At the PBEsol level, neutral hydrogen at an interstitial site (H_i) in GeSi4C (Imm2) (30-atom cell) shows a density of states within about 0.4 eV of the Fermi energy of 0.127 states/eV per atom.
According to r²SCAN+SOC, a neutral molybdenum monovacancy (VMo) in TiMo2Si6 (C222) (36-atom cell) has a density of states within about 0.4 eV of the Fermi energy of 0.348 states/eV per atom.